Simulation summary

At the r²SCAN+U level, Co2O7P2 [C2/c, No. 15] shows a m_h* along b of 4.8 m_e, a hole effective mass at 2° from the normal to the bc plane of 6.8 m_e and a m* of holes at 2° from the c-axis of 11 m_e. At the r2SCAN level, Cu4S4Zn [I-42m, No. 121] shows a C_abs/V of a small sphere in water (400–700 nm) of 5.9 μm²/μm³ and a C_abs/V of a small sphere in water (700–1350 nm) of 35 μm²/μm³.